Calculated properties

[r²SCAN+rVV10] C₆H₅IO in P2₁2₁2₁: C 2p orbital occupancy per atom = 2.8, centroid of the occupied C 2p PDOS (E_VBM = 0) = -4.69 eV, H 1s orbital occupancy per atom = 0.6, centroid of the occupied H 1s PDOS (E_VBM = 0) = -6.11 eV, O 2p orbital occupancy per atom = 4.7, centroid of the occupied O 2p PDOS (E_VBM = 0) = -5.40 eV
[r2SCAN] CaAc₂HfO₆ in P2₁/c: O 2p orbital occupancy per atom = 4.9, centroid of the occupied O 2p PDOS (E_VBM = 0) = -1.39 eV